Computed values

Crystal & Case & Theory & Remark & Enthalpy at 298 K relative to the separated reactants [kJ/mol] \\
\hline
intermediate of the gas-phase silylation Mo(N(CH3)2)4 + SiH2Cl2 → Mo(N(CH3)2)3(SiHCl2) + HN(CH3)2 & singlet, whose only reacting bonds are the old Mo-N and the new H-N & r²SCAN-D4//ωB97X-D3(BJ) & not checked against measurements & 86.6 \\
the product complex of the gas-phase ligand exchange Cu(dmap)2 + AlH(CH3)2 → CuH(dmap) + Al(dmap)(CH3)2 & doublet; dmap: 1-dimethylamino-2-propoxide & r²SCAN-D4//ωB97X-D3(BJ) & not checked against measurements & -249.5 \\
pre-reactive complex for the protonolysis reaction ReCl5 + H2O2 → Re(OOH)Cl4 + HCl in the gas phase & triplet & PBE0-D3(BJ)//ωB97X-D3(BJ) & not checked against measurements; strong spin-orbit coupling is left out & -51.2 \\
the reactant complex of the gas-phase protolysis Ni(acac)2 + (CH3)3CNH2 → Ni((CH3)3CNH)(acac) + Hacac & triplet; Hacac: acetylacetone (enol), acac: acetylacetonate & ωB97M-V//ωB97X-D3(BJ) (ωB97X-V for some structures) & not checked against measurements; a ground state's spin is unsure & -97.2 \\
post-reactive complex for TaHI4 + SiH4 → TaH2I3 + SiH3I (ligand exchange, gas phase) & singlet & r²SCAN-D4//ωB97X-D3(BJ) & not checked against measurements & 50.2 \\
reactant complex of the gas-phase ligand exchange Co(acac)2 + BCl3 → Co(acac)Cl + BCl2OC(CH3)(CHC(CH3)(O)) & quartet; acac: acetylacetonate & r²SCAN-D4//ωB97X-D3(BJ) & not checked against measurements & -24.8 \\
product complex of the gas-phase protonolysis Sb(N(CH3)2)3 + CH3OH → Sb(N(CH3)2)2(CH3O) + HN(CH3)2 & singlet & PBE0-D3(BJ)//ωB97X-D3(BJ) & not checked against measurements & -56.9 \\
reactant-side complex (gas-phase ligand exchange, Mo(CH3)3Cl2 + Al(CH3)3 → Mo(CH3)4Cl + Al(CH3)2Cl) & doublet & r²SCAN-D4//ωB97X-D3(BJ) & not checked against measurements & -43.4 \\
reactant-side complex (gas-phase ligand exchange, ScH2Cl + BH3 → ScH3 + BH2Cl) & singlet & r²SCAN-D4//ωB97X-D3(BJ) & not checked against measurements & -262.6 \\
the product complex of the gas-phase protolysis Ir(hfac)(CO)2 + CH3OH → Ir(CH3O)(CO)2 + Hhfac & singlet; Hhfac: hexafluoroacetylacetone (enol), hfac: hexafluoroacetylacetonate & r²SCAN-D4//ωB97X-D3(BJ) & not checked against measurements & 64.8 \\
intermediate of the gas-phase oxidative addition Rh(EtCp) + GeH4 → RhH(EtCp)(GeH3) & triplet, with both the old and the new bonds & r²SCAN-D4//ωB97X-D3(BJ) & not checked against measurements & -149.7 \\
the reactant complex of the gas-phase protolysis AlH(CH3)2 + PH3 → Al(CH3)2(PH2) + H2 & singlet & PW6B95-D3(BJ)//ωB97X-D3(BJ) & not checked against measurements & -47.2 \\
product complex (PC) for the silylation Co(CH2CHCH2)(CO)3(g) + Si2Cl6(g) → Co(SiCl3)(CO)3(g) + SiCl3CH2CHCH2(g) & singlet & r²SCAN-D4//ωB97X-D3(BJ) & not checked against measurements & -97.8 \\
the reactant complex of the gas-phase protolysis YCl3 + HCOOH → Y(HCOO)Cl2 + HCl & singlet & r²SCAN-D4//ωB97X-D3(BJ) & not checked against measurements & -152.7 \\
the reactant complex of the gas-phase protolysis Ru(Me-amd)2(CO)2 + (CH3)2NNH2 → Ru(CH3N(CH3)NH)(Me-amd)(CO)2 + HMe-amd & singlet; HMe-amd: N,N'-dimethylacetamidine, Me-amd: N,N'-dimethylacetamidinate & r²SCAN-D4//ωB97X-D3(BJ) & not checked against measurements & -30.9 \\
the product complex of the gas-phase ligand exchange Co(acac)2 + AlH(CH3)2 → CoH(acac) + Al(acac)(CH3)2 & quartet; acac: acetylacetonate & ωB97M-V//ωB97X-D3(BJ) & not checked against measurements & -140.5 \\
pre-reactive complex for the protonolysis reaction WO2Cl2 + PH3 → WO2(PH2)Cl + HCl in the gas phase & singlet & r²SCAN-D4//ωB97X-D3(BJ) & not checked against measurements & -29.5 \\
the product complex of the gas-phase ligand exchange RhHCl2 + AlH3 → RhH2Cl + AlH2Cl & triplet & r²SCAN-D4//ωB97X-D3(BJ) & not checked against measurements & -223.1 \\
intermediate in the gas-phase ligand-exchange reaction WOF4 + Ga(CH3)3 → WO(CH3)F3 + Ga(CH3)2F & singlet, with both the old and the new bonds, off the path & ωB97M-V//ωB97X-D3(BJ) & not checked against measurements & -36.0 \\
the reactant complex of the gas-phase protolysis Ru(MeCp)2 + HCOOH → Ru(HCOO)(MeCp) + MeCpH & singlet; MeCpH: 1-methylcyclopentadiene & PBE0-D3(BJ)//ωB97X-D3(BJ) & not checked against measurements & -31.2 \\
intermediate in the gas-phase ligand-exchange reaction TiHF3 + AlH3 → TiH2F2 + AlH2F & singlet, with both the old and the new bonds & r²SCAN-D4//ωB97X-D3(BJ) & not checked against measurements & -114.5 \\
intermediate of the gas-phase ligand exchange Rh(EtCp)(cod) + AlCl3 → Rh(cod)Cl + Al(EtCp)Cl2 & singlet, with both the old and the new bonds; cod: 1,5-cyclooctadiene & PBE0-D3(BJ)//ωB97X-D3(BJ) & not checked against measurements & -52.4 \\
reactant complex of the gas-phase abstraction Ru(Me-amd)2(CO)2 + OH → Ru(CH3NC(CH2)NCH3)(Me-amd)(CO)2 + H2O & doublet; Me-amd: N,N'-dimethylacetamidinate & ωB97M-V//ωB97X-D3(BJ) & not checked against measurements & -31.0 \\
the reactant complex of the gas-phase oxidative addition Ru(CH2CHCH2)2 + H2O → RuH(CH2CHCH2)2(OH) & singlet & PW6B95-D3(BJ)//ωB97X-D3(BJ) & not checked against measurements & -50.6 \\
pre-reactive complex for the protonolysis reaction Mo(OH)3Cl + H2O → Mo(OH)4 + HCl in the gas phase & triplet & ωB97M-V//ωB97X-D3(BJ) & not checked against measurements & -56.6 \\
post-reactive complex for WOCl4 + Ga(CH3)3 → WO(CH3)Cl3 + Ga(CH3)2Cl (ligand exchange, gas phase) & singlet & ωB97M-V//ωB97X-D3(BJ) & not checked against measurements & -119.1 \\
the reactant complex of the gas-phase insertion Ti(N(CH3)2)2Cl2 + SiCl2 → Ti(N(CH3)2)2(SiCl3)Cl & singlet & ωB97M-V//ωB97X-D3(BJ) & not checked against measurements & -43.1 \\
product complex of the gas-phase protolysis Ta(N(CH3)2)5 + HI → Ta(N(CH3)2)4I + HN(CH3)2 & singlet & PW6B95-D3(BJ)//ωB97X-D3(BJ) & not checked against measurements & -155.0 \\
exit-channel complex of the gas-phase Al(CH3)2Cl + O → Al(CH2)(CH3)Cl + OH abstraction & triplet & PW6B95-D3(BJ)//ωB97X-D3(BJ) & not checked against measurements & -224.9 \\
reactant complex of the gas-phase addition Nb((CH3)3CN)(N(CH3)2)3 + BCl3 → Nb(BCl2NC(CH3)3)(N(CH3)2)3Cl & singlet & PBE0-D3(BJ)//ωB97X-D3(BJ) & not checked against measurements & -178.4 \\
complex between the products InBrF2 and HF of the gas-phase InF3 + HBr protolysis & singlet & ωB97M-V//ωB97X-D3(BJ) & not checked against measurements & -137.4 \\
post-reactive complex for WHCl5 + AlH3 → WH2Cl4 + AlH2Cl (ligand exchange, gas phase) & singlet & PBE0-D3(BJ)//ωB97X-D3(BJ) & not checked against measurements & -213.6 \\